First-principles data

## wurtzite aluminum nitride, Ca_Al–Sc_Al, charge 0, spin 1/2, about C1 symmetry, nucleus: Al with 4 N at 1.86 to 1.90 Å, 1.9 Å from the atom with the most spin
DD-PBE0 on HSE06 geometries results
remark: the isotropic part lacks core polarization
a_iso(²⁷Al): -27.3 MHz
axial part b of the aluminum-27 hyperfine interaction (A∥ = A_iso + 2b): 0.83 MHz

## alpha-Al2O3 [R-3c], Hg on Al's site, charge +1, spin 1, about C3 symmetry, nucleus: Al with 6 O at 1.82 to 1.97 Å, 2.9 Å from the atom with the most spin, mean of 3 alike
HSE06 hybrid DFT results
remark: the isotropic part lacks core polarization
a_iso(²⁷Al): -5.40 MHz
axial part b of the aluminum-27 hyperfine interaction (A∥ = A_iso + 2b): 0.29 MHz